Calculated properties

We ran r2SCAN on As on Ga's site with added H near the interface of Al2O3 on As-terminated In0.5Ga0.5As(001) (5.5 Å into the In0.5Ga0.5As from interface 1, the upper As-terminated (001) face of In0.5Ga0.5As against Al2O3) (remark: one site in one model; one charge is only metastable; the same calculation in HSE06 missed its lab check) and found that its transition level above valence band of In0.5Ga0.5As (0/-1) is 0.37 eV.
We ran TASK on P substituting for In near the pseudomorphic In0.5Ga0.5As/InP(001) interface (distance into InP from interface 1: 1.0 Å, first coordination shell of 2 As and 2 P) (remark: one site in one model; one charge is only metastable; the same calculation in HSE06 missed its lab check) and found that its transition level above valence band of In0.5Ga0.5As (0/-1) is 1.02 eV.
When an As vacancy in the interfacial region of pseudomorphic In0.5Al0.5As on In0.5Ga0.5As(001) (distance into In0.5Ga0.5As from interface 1: 6.6 Å, first coordination shell of 2 Ga and 2 In) is calculated with HSE06 (remark: one site in one model; one charge is only metastable; the defect moves or rebonds away from this site; not converged with the cell's size; this method missed its lab check), the transition level above valence band of In0.5Ga0.5As (-1/-3) is 1.08 eV, the transition level below conduction band of In0.5Ga0.5As (-1/-3) is -0.56 eV, the transition level above valence band of In0.5Al0.5As (-1/-3) is 1.3 eV, the transition level below conduction band of In0.5Al0.5As (-1/-3) is 0.03 eV, the transition level above valence band of In0.5Ga0.5As (-2/-3) is 0.99 eV and the transition level below conduction band of In0.5Ga0.5As (-2/-3) is -0.47 eV.